Formula & Case & Functional & Remark & Shift of the local bands in cation layer 1 caused by the defect, measured from the Fermi energy [eV] & Shift of the local bands in cation layer 2 caused by the defect, measured from the Fermi energy [eV] & Shift of the local bands in cation layer 3 caused by the defect, measured from the Fermi energy [eV] & Shift of the local bands in cation layer 4 caused by the defect, measured from the Fermi energy [eV] & Shift of the local bands in cation layer 5 caused by the defect, measured from the Fermi energy [eV] & Shift of the local bands in cation layer 6 caused by the defect, measured from the Fermi energy [eV] \\
\hline
shorted MIM capacitor with a wurtzite Al₀.₆₇Sc₀.₃₃N(0001) dielectric and Pt(111) electrodes & 8 cation planes thick, ordered alloy with zigzag chains of the rarer cation, fcc Pt strained to fit the film, abrupt single-domain model, polarized from bottom to top, with one added H atom in the layer of cation plane 5 from the bottom, one per 55 Å², neutral cell, planes counted from the interface that the polarization points away from & r²SCAN+rVV10 & not checked against measurements & -0.17 & -0.37 & -0.54 & -0.66 & -0.95 & -0.62 \\
MFM capacitor at V = 0 (film: Pca21 Hf₀.₅Zr₀.₅O₂ (001), both electrodes: TiN (111) with Ti termination) & 8 cation planes thick, ordered alloy, rock-salt TiN strained to fit the film, abrupt single-domain model, polarization counted from cubic fluorite, polarized from bottom to top, with one added O atom between cation planes 7 and 8 from the bottom, one per 79 Å², neutral cell, planes counted from the interface that the polarization points away from & r²SCAN+rVV10 & not checked against measurements; the added atom left the layer that it was put in; the film became distorted at an interface & 0.00 & 0.02 & 0.04 & 0.05 & 0.04 & -0.02 \\